m-HfO$_{2}$, Mg-on-Hf substitution complexed with a missing O atom, O site with 3 Hf ligands, mean bond length 2.08 Å, net spin moment 1 μB when the charge is +1 and 0 μB when it is 0 by hybrid DFT (HSE06) (remark: one charge is never the lowest (negative U); the host also self-traps holes; from an extrapolated curve; such barriers missed their lab check, and real ones can be far lower) => classical barrier for hole capture at charge state 0 (configuration-coordinate diagram) 0.05 eV, Marcus barrier for hole capture in charge state 0 0.07 eV